First-principles data

Within rev-vdW-DF2+SOC, chromium monogermanide (CrGe) (P213) (+0.5% (001) biaxial strain) is found to have a density of states within about 0.2 eV of the Fermi level of 1.000 states/eV per atom, a largest spin moment on one atom of 1.002 μB and a largest orbital moment on one atom, in size of 0.005 μB. Within HSE06 hybrid DFT, Sn3 Te1 (P4/mmm) (remark: doubtful) is found to have a density of states within about 0.2 eV of the Fermi level of 0.363 states/eV per atom and a mean Fermi velocity of 8.593 10⁵ m/s. Pb3 Si2 Sn3 (P3m1) was studied in SCAN, where its density of states within about 0.2 eV of the Fermi level equals 0.205 states/eV per atom. Cu1 O1 Sc2 (R3m) (-3% (0001) biaxial strain) was studied in HSE06 hybrid DFT, where its density of states within about 0.2 eV of the Fermi level equals 0.521 states/eV per atom, its mean Fermi velocity equals 2.965 10⁵ m/s, its energy relative to the unstrained cell equals 19.71 meV/atom and its mean in-plane stress, positive in tension equals -7.492 GPa. Se2 Ta1 Te2 W1 (P3m1) was studied in PBEsol+SOC, where its density of states within about 0.2 eV of the Fermi level equals 0.460 states/eV per atom. MoN (P63/mmc) (+2.4% biaxial strain in the (11-20) plane) was studied in MS-PBEl, where its density of states within about 0.2 eV of the Fermi level equals 0.375 states/eV per atom, its energy relative to the unstrained cell equals 26.08 meV/atom and its mean in-plane stress, positive in tension equals 17.15 GPa. Al2 In2 P1 Sb3 (R3m) was studied in GAM, where its density of states within about 0.2 eV of the Fermi level equals 0.055 states/eV per atom. B1 In1 N1 P1 (Pmc21) was studied in r2SCAN meta-GGA, where its density of states within about 0.2 eV of the Fermi level equals 0.066 states/eV per atom.